{"compound": "Nb2CI2", "space_group": "P-3m1", "method": "r2SCAN+D4", "calculated bandgap energy [eV]": 0.00}
{"compound": "Hg5Cd11P32", "space_group": "P1", "method": "r2SCANh", "calculated bandgap energy [eV]": 1.11}
{"compound": "AgBi8Sc7(BO3)16", "space_group": "P-1", "method": "r2SCANh", "calculated bandgap energy [eV]": 1.52}
{"compound": "Ba3ScHfZrO8F", "space_group": "Amm2", "method": "HSE06", "calculated bandgap energy [eV]": 4.87}
{"compound": "K3Sr16Sm5Sb2S22", "space_group": "Cm", "method": "HSE06", "remark": "4f levels left out", "calculated bandgap energy [eV]": 1.75}
{"compound": "Ca2ZrO2", "space_group": "P4/nmm", "method": "r²SCAN", "calculated bandgap energy [eV]": 0.00}
{"compound": "La2ScGaO6", "space_group": "P21/c", "method": "r²SCAN", "calculated bandgap energy [eV]": 4.85}
{"compound": "Ag3CuIn2(SO4)6", "space_group": "P-1", "method": "r2SCANh", "calculated bandgap energy [eV]": 0.56}
{"compound": "Ba2NiPd2PtTl2In2", "space_group": "Pm", "method": "r²SCAN", "calculated bandgap energy [eV]": 0.00}
{"compound": "SmTiO2N", "space_group": "Pc", "method": "r2SCANh", "remark": "4f levels left out", "calculated bandgap energy [eV]": 2.90}
{"compound": "KNi2B2", "space_group": "Cmcm", "method": "r²SCAN", "calculated bandgap energy [eV]": 0.00}
{"compound": "ZrFeCo", "space_group": "Imma", "method": "r²SCAN", "calculated bandgap energy [eV]": 0.00}
{"compound": "NaZn3InTe5", "space_group": "P213", "method": "HSE06", "calculated bandgap energy [eV]": 1.76}
{"compound": "GdSb11As12Te36", "space_group": "Cm", "method": "HSE06", "calculated bandgap energy [eV]": 0.69}
{"compound": "Sr2Bi2W3SiO16", "space_group": "P-4", "method": "HSE06", "calculated bandgap energy [eV]": 4.45}
{"compound": "hexagonal zinc metatitanate", "method": "PBE0", "calculated bandgap energy [eV]": 5.62, "measured": "band gap 3.06 eV"}
{"compound": "Lu2WO6", "space_group": "P2/c", "method": "r²SCAN", "calculated bandgap energy [eV]": 3.54}
{"compound": "KHf4Nb2N9", "space_group": "Cmcm", "method": "r²SCAN", "calculated bandgap energy [eV]": 2.67}
{"compound": "Ag3Sn5P6", "space_group": "I-42m", "method": "DD-RSH-CAM with spin-orbit coupling", "calculated bandgap energy [eV]": 0.85}
{"compound": "Cs3Li2MgPSeS", "space_group": "P4/nmm", "system": "start: r²SCAN", "method": "GW (G0W0@r2SCAN)", "calculated bandgap energy [eV]": 2.68}
{"compound": "Sr3PtSe2", "space_group": "Cmcm", "method": "r2SCAN+rVV10", "calculated bandgap energy [eV]": 0.00}
{"compound": "lithium arsenate (Li3AsO4)", "space_group": "Pmn21", "method": "HSE06", "calculated bandgap energy [eV]": 6.55}
{"compound": "ThCoGaH2", "space_group": "P63/mmc", "method": "GGA-PBEsol", "calculated bandgap energy [eV]": 0.00}
{"compound": "SnGeTe2", "space_group": "P21/c", "method": "r2SCAN+rVV10", "calculated bandgap energy [eV]": 0.34}
{"compound": "β-tin selenide", "method": "vdW-DF3-opt2", "calculated bandgap energy [eV]": 0.20, "measured": "SnSe (Pnma): band gap 0.9 eV (approximate)"}
{"compound": "CaAl2SiN4", "space_group": "P3121", "method": "DD-r2SCANH", "calculated bandgap energy [eV]": 5.26}
{"compound": "BaY2Hf4Se12", "space_group": "C2/m", "method": "r2SCAN+rVV10", "calculated bandgap energy [eV]": 1.46}
{"compound": "Ca4Al6O12(O2)", "space_group": "Fmm2", "method": "HSE06", "calculated bandgap energy [eV]": 4.97}
{"compound": "Ba2AlTaO6", "space_group": "P-3m1", "method": "HSE06", "calculated bandgap energy [eV]": 4.94}
{"compound": "BeGe20Si10N40", "space_group": "Pm", "method": "r²SCAN", "calculated bandgap energy [eV]": 3.16}
{"compound": "Ca2La2Re2O9", "space_group": "P321", "method": "HSE06", "calculated bandgap energy [eV]": 2.50}
{"compound": "Sc3CO2", "space_group": "P63/mmc", "method": "r²SCAN", "calculated bandgap energy [eV]": 0.00}